Simulation summary

ωB97M-V/SMD//B3LYP-D4 with no outer waters run on [Ga(C₆H₅N₃)(H₂O)₅]³⁺ complex in water, octahedral, singlet, ligand bound by 1 ring N, protonated at ring N; ligand, in any protonation state: benzotriazole finished: IAO net charge q(Ga) = 1.38 e, intrinsic atomic orbital charge on the benzotriazole ligand = 0.36 e, mean IAO fragment charge per aquo ligand = 0.25 e, net atomic charge of the most positive H from IAO population analysis = 0.458 e
ωB97M-V/SMD//B3LYP-D4 with no outer waters run on [Ga(C₄H₄O₆)(H₂O)₄]⁺ cation in water, octahedral, singlet, ligand bound by 1 alcohol O and 1 carboxyl O, protonated at alcohol O and carboxyl O; ligand, in any protonation state: L-tartrate finished: IAO net charge q(Ga) = 1.34 e, intrinsic atomic orbital charge on the L-tartrate ligand = -1.20 e, mean IAO fragment charge per aquo ligand = 0.21 e, net atomic charge of the most positive H from IAO population analysis = 0.452 e
ωB97M-V/SMD//B3LYP-D4 with no outer waters run on [Ga(C₃H₆NO₃)(H₂O)₄]²⁺(aq), octahedral, singlet, ligand bound by 1 amine N and 1 carboxyl O, protonated at alcohol O; ligand, in any protonation state: L-serinate finished: IAO net charge q(Ga) = 1.36 e, intrinsic atomic orbital charge on the L-serinate ligand = -0.25 e, mean IAO fragment charge per aquo ligand = 0.22 e, net atomic charge of the most positive H from IAO population analysis = 0.454 e
ωB97M-V/SMD//B3LYP-D4 with no outer waters run on [Ga(C₃H₂O₄)(OH)(H₂O)₃] in aqueous solution, octahedral, singlet, ligand bound by 2 carboxyl O; ligand, in any protonation state: malonate finished: IAO net charge q(Ga) = 1.31 e, intrinsic atomic orbital charge on the malonate ligand = -1.35 e, mean IAO fragment charge per aquo ligand = 0.20 e, OH ligand charge (IAO) = -0.56 e, net atomic charge of the most positive H from IAO population analysis = 0.441 e
ωB97M-V/SMD//B3LYP-D4 with no outer waters run on [GaCl₃(H₂O)] in aqueous solution, tetrahedral geometry, singlet state finished: IAO net charge q(Ga) = 0.94 e, average IAO charge per Cl ligand = -0.40 e, IAO charge on the water ligand = 0.26 e, net atomic charge of the most positive H from IAO population analysis = 0.463 e
ωB97M-V/SMD//B3LYP-D4 with no outer waters run on aqueous [Ga(C2H3O2)(OH)(H2O)4]⁺, octahedral, singlet, ligand bound by 1 carboxyl O; ligand, in any protonation state: acetate finished: IAO net charge q(Ga) = 1.33 e, intrinsic atomic orbital charge on the acetate ligand = -0.54 e, mean IAO fragment charge per aquo ligand = 0.19 e, OH ligand charge (IAO) = -0.56 e, net atomic charge of the most positive H from IAO population analysis = 0.444 e
ωB97M-V/SMD//B3LYP-D4 with no outer waters run on [Ga(C₄H₅O₆)(H₂O)₅]²⁺(aq), octahedral, singlet, ligand bound by 1 carboxyl O, protonated at alcohol O ×2 and carboxyl O; ligand, in any protonation state: L-tartrate finished: IAO net charge q(Ga) = 1.39 e, intrinsic atomic orbital charge on the L-tartrate ligand = -0.50 e, mean IAO fragment charge per aquo ligand = 0.22 e, net atomic charge of the most positive H from IAO population analysis = 0.457 e
ωB97M-V/SMD//B3LYP-D4 with no outer waters run on [Ga(C₂H₄NO₂)(H₂O)₄]²⁺(aq), octahedral, singlet, ligand bound by 1 O on N and 1 carbonyl O, protonated at amide N; ligand, in any protonation state: acetohydroxamate finished: IAO net charge q(Ga) = 1.37 e, intrinsic atomic orbital charge on the acetohydroxamate ligand = -0.32 e, mean IAO fragment charge per aquo ligand = 0.24 e, net atomic charge of the most positive H from IAO population analysis = 0.457 e